formula & symmetry & system & theory & remark & energy relative to the unstrained structure [meV/atom] & uniaxial tensile stress (negative in compression) [GPa] \\
\hline
V2Cu3Ni3 & Pmmm & +2.4% uniaxial strain along [010] & PET-OMat-S (machine-learned potential) & doubtful: it relaxed to a cell whose proportions differ from the given one's by over 8% & 1.377 & 1.432 \\
rhombohedral ZrNbO$_4$ & R$\bar{3}$m, #166 & [0001] axis strained by +2%, remaining dimensions unchanged & PET-MAD-S 1.6 (machine-learned potential) & - & 4.886 & 7.143 \\